CdSb2 (P-3m1) was studied in DFT (r2SCAN), where its mean density of states in a window of roughly ±0.4 eV centred on EF equals 0.426 states/eV per atom.
Within DFT-PBEsol, Al₂Ga₂HgMgS₆Se₂ (P1) is found to have a reciprocal of the direction-averaged inverse hole effective mass of 0.471 m0 and a mixing energy relative to HgGaAlS₃Se and MgGaAlS₃Se in the P1 structure of -0.186 meV atom⁻¹.
A neutral germanium monovacancy (V_Ge) in GaGe₂Sb (I4̄2d) (32-atom cell) was studied in DFT-PBEsol, where its mean density of states in a window of roughly ±0.4 eV centred on EF equals 0.109 states/eV per atom.
The (010) surface plane of LiC₂HO₂ (P1̄) (4.7 Å film) was studied in SCAN, where its IP equals 6.5 eV.
Bi substituting for Sn (4-fold site) in Sr2Zn4GaSn3 (P-4m2) (1 in 12) was studied in hybrid DFT (HSE06), where its mean density of states in a window of roughly ±0.4 eV centred on EF equals 0.199 states/eV per atom.
Pt substituting for Rh in HfIrRh2 (P4/mmm) (1 in 16) was studied in DFT (r2SCAN), where its mean density of states in a window of roughly ±0.4 eV centred on EF equals 0.758 states/eV per atom.
The (100) surface plane of CaK₂Br₄ (C2/m) (6.1 Å film) was studied in DFT (r2SCAN), where its IP equals 6.3 eV.
A neutral Si vacancy (next to 3 Ge and 1 Si) in Ge3Si4C3 (Cm) (30-atom cell) was studied in DFT (r2SCAN), where its avg. 1NN radial relaxation around the defect (+ outward, − inward) equals -0.279 Å and its maximum change in position of a host atom equals 0.426 Å.